DFT results

Calculations on the (11-20) surface of MgZnO2 [R3m] (8.2 Å film) with WC yield an ionization potential of 5.6 eV. Calculations on Co substituting for Si (site 1 of 8) in Ge2Si4C [Cm] (1 in 16) with GGA-PBE (remark: doubtful: it includes the strain energy of another functional's geometry) yield a substitution energy of 0.9 eV.